Simulation summary

We ran DFT (r2SCAN) on an AlRh₂Ti(100) slab [I4/mmm] (4.1-Å-thick slab) and found that its theoretical band gap is 0.0 eV.
When a Pd substitutional on Al (12-fold site) in epsilon-Al₈Fe₅ (1/16 substitution) is calculated with PBEsol+DMFT, the maximum long-time d-shell magnetic moment in the paramagnetic phase is 1.538 Bohr magnetons and the max. d-shell μ_inst is 2.157 Bohr magnetons.